With DFT (LDA), we obtain for TaIr4Al5 (P4/mmm) a density of states within about 0.2 eV of the Fermi energy of 0.253 states/eV per atom. With DFT-r2SCAN, we obtain for PtAuBi$_2$ (R-3m, no. 166) a lattice parameter a of 4.045 Å and a cell length c of 20.77 Å. Calculations on a (101)-oriented film of RuIrCu (approximately 10 Å thick) with DFT-PBEsol yield an electron work function of 4.8 eV. With DFT-PBEsol, we obtain for an antimony-for-tin substitution (site 2 of 4) in ZrMn$_6$AlSn$_5$ (P-6m2, no. 187) (20% Sb doping) a lattice parameter a of 5.266 Å, a cell length c of 8.728 Å, an average distance from the dopant site to its 6 nearest neighbors of 2.615 Å and a volume change per atom of -0.048 %. Calculations on a neutral selenium monovacancy in Li$_2$RaGeSe$_4$ (I-42m, no. 121) (32 atoms per supercell) with DFT-HSE06 yield a calculated largest energy gap near the Fermi level of 1.986 eV and a calculated electronic gap between occupied and empty levels of 1.986 eV. With DFT-HSE06, we obtain for a (110) film of Mg2ZrTi (about 8 Å thick) a calculated band gap of 0.0 eV. Calculations on an oxygen-for-nitrogen substitution (next to 6 Ti) in HfTi$_2$N$_3$ (P4/nmm, no. 129) (1 of 24 replaced) with DFT-r2SCAN yield a lattice parameter a of 3.082 Å, a cell length c of 13.05 Å, an average distance from the dopant site to its 6 nearest neighbors of 2.251 Å and a volume change per atom of 0.188 %. Calculations on WS$_3$ (tungsten trisulfide) (P6/mmm, no. 191) with HSEsol yield a calculated band gap of 0.0 eV. With DSH, we obtain for Zn$_3$In$_2$Se$_6$ (R3, no. 146) a calculated largest energy gap near the Fermi level of 2.150 eV and a calculated electronic gap between occupied and empty levels of 2.150 eV. Calculations on a neutral gallium monovacancy (site 3 of 6) in Ga$_2$NAs (Pm, no. 6) (24-atom supercell, referenced to the pure elements) with BEEF-vdW (remark: doubtful: it includes the strain energy of another functional's geometry) yield a formation energy of 1.0 eV. With DFT-r2SCAN, we obtain for the (11-20) surface of Ru2Rh2Co3 (R3m) (6.5 Å film) (remark: doubtful) an electron work function of 4.4 eV. With DFT-r2SCAN, we obtain for a neutral silver monovacancy in ZrAg$_3$S$_4$ (P-43m, no. 215) (32 atoms per supercell) an average displacement of first-nearest-neighbor atoms away from the defect site of 0.192 Å and a largest atomic shift in the host crystal of 0.254 Å.